Computed values

Compound, Symmetry, System, Functional, Remark, Electron effective mass [electron masses]
N3Na3W, Cc, -, PBE, -, 0.81
ordered Sc0.5In0.5N, R3m, -, PBEsol, -, 0.19
Br3Li6N, I4/m, "[100] axis strained by -4.5%, remaining dimensions unchanged", PBE, -, 0.35
ordered LiBr0.75Cl0.25, Pm-3m, -, revPBE, -, 0.38
MoS2Se2W, Pm, -, r2SCAN, doubtful, 0.56
Br3CsSr, P1, -, PBE, -, 0.37
PbCdSe2, P3m1, -, rSCAN, -, 0.37
moschelite (HgI), I4/mmm, +0.75% uniaxial strain along [100], LAK, -, 0.21
cubic CsPbBr3, Pm-3m, +2.4% uniaxial strain along [110], rSCAN, -, 0.25
AlLi3SrTe4, P-43m, biaxially strained by +1% in the (001) plane, r2SCAN, -, 0.33
O4TaY, P-4m2, -, LDA (VWN), doubtful, 0.65
ordered InP0.75As0.25, Cm, biaxially strained by +1% in the (001) plane, r2SCAN, -, 0.06
MgCdS2, R-3m, -0.8% uniaxial strain along [11-20], PBE+D4, doubtful, 0.29
CO4Sn, I-4, -, PBE+D3, -, 0.61
AlInN8Y6, P-42m, -, PBEsol, -, 0.28
ordered ZnS0.5Te0.5, R3m, biaxially strained by -1.6% in the (0001) plane, PBE+D3, doubtful: the gap is so narrow that the bands may be inverted, 0.09
ordered Sn0.5Ge0.5O2, I4_1md, biaxially strained by +3% in the (001) plane, PBEsol, -, 0.19
alpha-BeCl2, Ibam, +1% biaxial strain in the (100) plane, LDA, -, 0.36
Ag2KPS4, I-42m, -, PBEsol+D3, -, 0.22
S4SnTi, I-4m2, -, PBE, -, 0.58
LiLaMo2O8, I-4, at 8 GPa, PBE, doubtful, 4.59
AlGaN3Y, Imm2, -, revPBE, -, 0.17
LaNaNbO6Sc, C2/m, +3% [100] uniaxial strain, r2SCAN, doubtful, 0.92
Ga3Al3Sb3Bi2As, Cm, at 6 GPa, PBEsol, doubtful, 0.16
ordered Sn0.5Si0.5O2, Cmmm, shear strain of +2.25% between the [001] and [010] directions, PBEsol, -, 0.27
In2Lu3N5, C2/m, -, LDA, -, 0.38
O6Si2Ti, C222, biaxially strained by -1.2% in the (100) plane, LDA, doubtful, 2.62
O7ScSi2Y, C2, biaxially strained by +1.6% in the (100) plane, r2SCAN, -, 1.93
Cl6Cs2NaY, Fm-3m, at 1.5 GPa, PBEsol, -, 1.19
Hf3N8Si3, R3, shear strain of +2.25% between the [0001] and [1-100] directions, PBEsol, -, 1.00
GeHf3O8, Amm2, -, PBE, -, 0.62
LiAg3I4, C2/m, -, PW91, -, 0.34